Compound & System & Theory & Remark & Result \\
\hline
two-atom system of uncharged Xe and Tl in free space & ΔE = E$_{pair}$ − ΣE_atom, lowest electronic state identified & scalar-relativistic ωB97M-V & not checked against measurements; lacks spin-orbit coupling, which matters here & interaction energy (3.25 Å apart) 0.054 eV; interaction energy (3.5 Å apart) -0.028 eV \\
two-atom system of uncharged N and Br in free space & ΔE = E$_{pair}$ − ΣE_atom, lowest electronic state identified & scalar-relativistic LDA & not checked against measurements & interaction energy (1.5 Å apart) -2.422 eV; interaction energy (1.6 Å apart) -3.313 eV \\
an isolated pair of neutral F and Si atoms & lowest electronic state found, relative to the separate atoms & scalar-relativistic Hartree-Fock & not checked against measurements & interaction energy (0.35 Å apart) 863.3 eV; interaction energy (0.4 Å apart) 611.0 eV; interaction energy (0.45 Å apart) 446.8 eV; interaction energy (0.5 Å apart) 337.2 eV; interaction energy (0.6 Å apart) 209.5 eV; interaction energy (0.7 Å apart) 133.6 eV \\
two-atom system of uncharged Sb and Hf in free space & ΔE = E$_{pair}$ − ΣE_atom, lowest electronic state identified & scalar-relativistic r2SCAN & not checked against measurements & interaction energy (0.9 Å apart) 440.7 eV; interaction energy (1 Å apart) 280.7 eV \\